{"compound": "palladium", "space_group": "Fm-3m, cubic", "system": "P_i defect, under 1 bar of P2, if no compound forms", "method": "r2SCAN meta-GGA", "remark": "not checked against measurements; run without spin, though r2SCAN would give the crystal moments; beyond the dilute limit, so only a formal value", "log10 of the solubility in P atoms per host atom (100 °C)": 24.6, "log10 of the solubility in P atoms per host atom (400 °C)": 11.4, "log10 of the solubility in P atoms per host atom (800 °C)": 5.4}